Q: What does r²SCAN give for triclinic Ta$_{3}$Ti$_{4}$Al$_{3}$Ca$_{10}$Si$_{10}$O$_{50}$ (#2)?
A: The nearest neighbours (Si–O) is 1.62 Å, the nearest neighbours (Al–O) is 1.82 Å, the nearest neighbours (Ti–O) is 1.85 Å, the nearest neighbours (Ta–O) is 1.90 Å and the nearest neighbours (Ca–O) is 2.26 Å.